Computed values

Cu2AlBS4 [I-4] | BSE on r²SCAN | B K-edge XLD: 2.20 Mb